{"compound": "ruthenium aluminide (RuAl)", "space_group": "Pm-3m", "system": "interstitial N (N_i) diffusion, exposed to N2 at 1 bar, extrapolated from infinite dilution, ignoring compound formation", "method": "RPBE + harmonic transition-state theory on rescaled r2SCAN geometries and vibrations", "remark": "not checked against measurements", "base-10 logarithm of the permeability in atoms per meter per second at 100 °C": -18.5, "base-10 logarithm of the permeability in atoms per meter per second at 400 °C": -2.2, "base-10 logarithm of the permeability in atoms per meter per second at 800 °C": 5.5}
{"compound": "copper (Cu)", "space_group": "Fm-3m", "system": "interstitial B (B_i) diffusion, p(B2H6) = p(H2) = 1 bar, assuming a dilute solution and no compound formation", "method": "PBEsol + harmonic transition-state theory on rescaled r2SCAN geometries and vibrations", "remark": "the same calculation in r2SCAN missed its lab check on diffusivities", "base-10 logarithm of the permeability in atoms per meter per second at 100 °C": -5.9, "base-10 logarithm of the permeability in atoms per meter per second at 400 °C": 9.4, "base-10 logarithm of the permeability in atoms per meter per second at 800 °C": 16.6}
{"compound": "osmium (Os)", "space_group": "P63/mmc", "system": "interstitial O (O_i) diffusion, ∥ [001] (fastest axis), P_H2O = P_H2 = 1 bar, dilute behavior assumed, formation of compound phases excluded", "method": "r2SCAN + harmonic transition-state theory", "remark": "this method missed its lab check on diffusivities; reaching this path from the most stable site may cost more", "base-10 logarithm of the permeability in atoms per meter per second at 100 °C": -66.9, "base-10 logarithm of the permeability in atoms per meter per second at 400 °C": -28.1, "base-10 logarithm of the permeability in atoms per meter per second at 800 °C": -10.0}
{"compound": "metallic rhodium (Rh)", "space_group": "Fm-3m", "system": "interstitial Cl (Cl_i) diffusion, exposed to Cl2 at 1 bar, extrapolated from infinite dilution, ignoring compound formation", "method": "PBEsol + harmonic transition-state theory on rescaled r2SCAN geometries and vibrations", "remark": "not checked against measurements; the small cell strains the interstitial, raising its energy; the small cell strains the saddle, raising its energy", "base-10 logarithm of the permeability in atoms per meter per second at 100 °C": -75.2, "base-10 logarithm of the permeability in atoms per meter per second at 400 °C": -33.8, "base-10 logarithm of the permeability in atoms per meter per second at 800 °C": -14.6}
{"compound": "trinickel aluminide (Ni3Al)", "space_group": "Pm-3m", "system": "interstitial O (O_i) diffusion, exposed to O2 at 1 bar, extrapolated from infinite dilution, ignoring compound formation", "method": "PBEsol + harmonic transition-state theory on rescaled r2SCAN geometries and vibrations", "remark": "not checked against measurements; run without spin, though r2SCAN would give the crystal moments", "base-10 logarithm of the permeability in atoms per meter per second at 800 °C": 15.4}
{"compound": "Ni3Si", "space_group": "Pm-3m", "system": "N migration by the interstitial mechanism, under 1 bar each of NH3 and H2, as if the solution stayed dilute and no compound formed", "method": "r2SCAN+rVV10 + harmonic transition-state theory on rescaled r2SCAN geometries and vibrations", "remark": "not checked against measurements; reaching this path from the most stable site may cost more", "base-10 logarithm of the permeability in atoms per meter per second at 100 °C": -27.3, "base-10 logarithm of the permeability in atoms per meter per second at 400 °C": -4.5, "base-10 logarithm of the permeability in atoms per meter per second at 800 °C": 6.2}
{"compound": "ruthenium metal (Ru)", "space_group": "P63/mmc", "system": "interstitial O (O_i) diffusion, direction of maximum diffusivity [001], in O2 at 1 bar, extrapolated from infinite dilution, compound phases not considered", "method": "r2SCAN + harmonic transition-state theory", "remark": "this method missed its lab check on diffusivities; reaching this path from the most stable site may cost more", "base-10 logarithm of the permeability in atoms per meter per second at 100 °C": -14.0, "base-10 logarithm of the permeability in atoms per meter per second at 400 °C": 0.1, "base-10 logarithm of the permeability in atoms per meter per second at 800 °C": 6.7}
{"compound": "scandium trialuminide (Al3Sc)", "space_group": "Pm-3m", "system": "interstitial Ar (Ar_i) diffusion, at rest Ar takes a site of Al and pushes that atom out, under 1 bar of Ar, as if the solution stayed dilute and no compound formed", "method": "r2SCAN + harmonic transition-state theory", "remark": "not checked against measurements; the small cell strains the interstitial, raising its energy", "base-10 logarithm of the permeability in atoms per meter per second at 100 °C": -118.4, "base-10 logarithm of the permeability in atoms per meter per second at 400 °C": -58.6, "base-10 logarithm of the permeability in atoms per meter per second at 800 °C": -30.8}
{"compound": "titanium diboride (TiB2)", "space_group": "P6/mmm", "system": "interstitial H (H_i) diffusion, quantum tunneling not included, direction of highest diffusivity, lying in the (001) plane, H2 pressure of 1 bar, extrapolated from the dilute limit neglecting compound formation", "method": "r2SCAN+rVV10 + harmonic transition-state theory on rescaled r2SCAN geometries and vibrations", "remark": "not checked against measurements", "base-10 logarithm of the permeability in atoms per meter per second at 100 °C": -9.7, "base-10 logarithm of the permeability in atoms per meter per second at 400 °C": 2.9, "base-10 logarithm of the permeability in atoms per meter per second at 800 °C": 8.8}
{"compound": "titanium monocarbide (TiC)", "space_group": "Fm-3m", "system": "interstitial H (H_i) diffusion, in H2 at 1 bar, quantum tunnelling not included, treated as a dilute solid solution with no compound phases", "method": "PBEsol + harmonic transition-state theory on rescaled r2SCAN geometries and vibrations", "remark": "not checked against measurements", "base-10 logarithm of the permeability in atoms per meter per second at 100 °C": 4.5, "base-10 logarithm of the permeability in atoms per meter per second at 400 °C": 11.2, "base-10 logarithm of the permeability in atoms per meter per second at 800 °C": 14.3}
{"compound": "ditantalum nitride (Ta2N)", "space_group": "P-31m", "system": "interstitial O (O_i) diffusion, fastest direction, in the (001) plane, at 1 bar O2, assuming a dilute solution and no compound formation", "method": "r2SCAN+rVV10 + harmonic transition-state theory on rescaled r2SCAN geometries and vibrations", "remark": "not checked against measurements; beyond the dilute limit, so only a formal value", "base-10 logarithm of the permeability in atoms per meter per second at 100 °C": 25.5, "base-10 logarithm of the permeability in atoms per meter per second at 400 °C": 21.8, "base-10 logarithm of the permeability in atoms per meter per second at 800 °C": 20.2}
{"compound": "zirconium (Zr)", "space_group": "P63/mmc", "system": "interstitial N (N_i) diffusion, approximately isotropic, value for the fastest direction, N2 gas at 1 bar, hypothetical dilute solid solution with no compound phases", "method": "PBEsol + harmonic transition-state theory on rescaled r2SCAN geometries and vibrations", "remark": "the same calculation in r2SCAN missed its lab check on diffusivities; beyond the dilute limit, so only a formal value", "base-10 logarithm of the permeability in atoms per meter per second at 100 °C": 39.6, "base-10 logarithm of the permeability in atoms per meter per second at 400 °C": 30.1, "base-10 logarithm of the permeability in atoms per meter per second at 800 °C": 25.8}
{"compound": "tantalum mononitride (TaN)", "space_group": "P-62m", "system": "interstitial F (F_i) diffusion, F kicks out N and occupies its site en route, parallel to [001], the direction of fastest transport, in 1 bar HF + 1 bar H2, dilute-solution approximation, ignoring compound precipitation", "method": "PBEsol + harmonic transition-state theory on rescaled r2SCAN geometries and vibrations", "remark": "not checked against measurements; a lower path may have been missed", "base-10 logarithm of the permeability in atoms per meter per second at 100 °C": -68.5, "base-10 logarithm of the permeability in atoms per meter per second at 400 °C": -30.1, "base-10 logarithm of the permeability in atoms per meter per second at 800 °C": -12.2}
{"compound": "tungsten (W)", "space_group": "Im-3m", "system": "interstitial O (O_i) diffusion, exposed to O2 at 1 bar, extrapolated from infinite dilution, ignoring compound formation", "method": "r2SCAN+rVV10 + harmonic transition-state theory on rescaled r2SCAN geometries and vibrations", "remark": "the same calculation in r2SCAN missed its lab check on diffusivities", "base-10 logarithm of the permeability in atoms per meter per second at 100 °C": 4.5, "base-10 logarithm of the permeability in atoms per meter per second at 400 °C": 10.4, "base-10 logarithm of the permeability in atoms per meter per second at 800 °C": 13.1}
{"compound": "titanium disilicide (TiSi2)", "space_group": "Fddd", "system": "interstitial He (He_i) diffusion, with a the shortest axis and c the longest, in the fastest direction, along [001], under 1 bar of He, as if the solution stayed dilute and no compound formed", "method": "r2SCAN+rVV10 + harmonic transition-state theory on rescaled r2SCAN geometries and vibrations", "remark": "not checked against measurements", "base-10 logarithm of the permeability in atoms per meter per second at 100 °C": -41.2, "base-10 logarithm of the permeability in atoms per meter per second at 400 °C": -15.5, "base-10 logarithm of the permeability in atoms per meter per second at 800 °C": -3.5}
{"compound": "platinum dialuminide (PtAl2)", "space_group": "Fm-3m", "system": "interstitial C (C_i) diffusion, p(CH4) = p(H2) = 1 bar, assuming a dilute solution and no compound formation", "method": "r2SCAN+rVV10 + harmonic transition-state theory on rescaled r2SCAN geometries and vibrations", "remark": "not checked against measurements; a lower, broken-up form of the interstitial isn't counted", "base-10 logarithm of the permeability in atoms per meter per second at 100 °C": -34.4, "base-10 logarithm of the permeability in atoms per meter per second at 400 °C": -6.6, "base-10 logarithm of the permeability in atoms per meter per second at 800 °C": 6.6}
{"compound": "nickel monoaluminide (NiAl)", "space_group": "Pm-3m", "system": "interstitial P (P_i) diffusion, p(PH3) = p(H2) = 1 bar, assuming a dilute solution and no compound formation", "method": "r2SCAN + harmonic transition-state theory", "remark": "not checked against measurements", "base-10 logarithm of the permeability in atoms per meter per second at 100 °C": -36.3, "base-10 logarithm of the permeability in atoms per meter per second at 400 °C": -9.8, "base-10 logarithm of the permeability in atoms per meter per second at 800 °C": 2.5}
{"compound": "titanium aluminide (TiAl)", "space_group": "P4/mmm", "system": "interstitial B (B_i) diffusion, ∥ [001] (fastest axis), P_B2H6 = P_H2 = 1 bar, dilute behavior assumed, formation of compound phases excluded", "method": "r2SCAN+rVV10 + harmonic transition-state theory on rescaled r2SCAN geometries and vibrations", "remark": "not checked against measurements; run without spin, though r2SCAN would give the crystal moments; beyond the dilute limit, so only a formal value", "base-10 logarithm of the permeability in atoms per meter per second at 100 °C": -1.0, "base-10 logarithm of the permeability in atoms per meter per second at 400 °C": 12.1, "base-10 logarithm of the permeability in atoms per meter per second at 800 °C": 18.3}
{"compound": "Ta", "space_group": "Im-3m", "system": "Cl migration by the interstitial mechanism, under 1 bar of Cl2, as if the solution stayed dilute and no compound formed", "method": "PBEsol + harmonic transition-state theory on rescaled r2SCAN geometries and vibrations", "remark": "not checked against measurements", "base-10 logarithm of the permeability in atoms per meter per second at 100 °C": -19.2, "base-10 logarithm of the permeability in atoms per meter per second at 400 °C": -2.9, "base-10 logarithm of the permeability in atoms per meter per second at 800 °C": 4.8}
{"compound": "AlTi2C", "space_group": "P63/mmc", "system": "interstitial O (O_i) diffusion, fast-diffusion direction, which lies in the (001) plane, H2O/H2 atmosphere at 1 bar per gas, dilute-limit model excluding compound formation", "method": "RPBE + harmonic transition-state theory on rescaled r2SCAN geometries and vibrations", "remark": "not checked against measurements; one saddle of the network is mostly a move of host atoms, with an assumed prefactor; reaching this path from the most stable site may cost more; beyond the dilute limit, so only a formal value", "base-10 logarithm of the permeability in atoms per meter per second at 100 °C": 18.5, "base-10 logarithm of the permeability in atoms per meter per second at 400 °C": 19.4, "base-10 logarithm of the permeability in atoms per meter per second at 800 °C": 19.9}
{"compound": "iridium (Ir)", "space_group": "Fm-3m", "system": "interstitial P (P_i) diffusion, p(PH3) = p(H2) = 1 bar, assuming a dilute solution and no compound formation", "method": "r2SCAN+rVV10 + harmonic transition-state theory on rescaled r2SCAN geometries and vibrations", "remark": "not checked against measurements; the small cell strains the interstitial, raising its energy; the small cell strains the saddle, raising its energy", "base-10 logarithm of the permeability in atoms per meter per second at 100 °C": -51.3, "base-10 logarithm of the permeability in atoms per meter per second at 400 °C": -18.2, "base-10 logarithm of the permeability in atoms per meter per second at 800 °C": -2.8}
{"compound": "Fe", "space_group": "Im-3m", "system": "C migration by the interstitial mechanism, ferromagnetic, under 1 bar each of CH4 and H2, as if the solution stayed dilute and no compound formed", "method": "RPBE + harmonic transition-state theory", "remark": "this method missed its lab check on diffusivities; beyond the dilute limit, so only a formal value", "base-10 logarithm of the permeability in atoms per meter per second at 800 °C": 16.5}
{"compound": "cobalt monosilicide (CoSi)", "space_group": "P213", "system": "interstitial C (C_i) diffusion, p(CH4) = p(H2) = 1 bar, assuming a dilute solution and no compound formation", "method": "PBEsol + harmonic transition-state theory on rescaled r2SCAN geometries and vibrations", "remark": "not checked against measurements", "base-10 logarithm of the permeability in atoms per meter per second at 100 °C": -49.5, "base-10 logarithm of the permeability in atoms per meter per second at 400 °C": -15.1, "base-10 logarithm of the permeability in atoms per meter per second at 800 °C": 1.0}
{"compound": "tantalum disilicide (TaSi2)", "space_group": "P6222", "system": "interstitial F (F_i) diffusion, along the fastest axis, almost isotropic, HF and H2 partial pressures of 1 bar each, dilute-solution approximation, compound formation neglected", "method": "r2SCAN+rVV10 + harmonic transition-state theory on rescaled r2SCAN geometries and vibrations", "remark": "not checked against measurements", "base-10 logarithm of the permeability in atoms per meter per second at 100 °C": -39.2, "base-10 logarithm of the permeability in atoms per meter per second at 400 °C": -13.9, "base-10 logarithm of the permeability in atoms per meter per second at 800 °C": -2.0}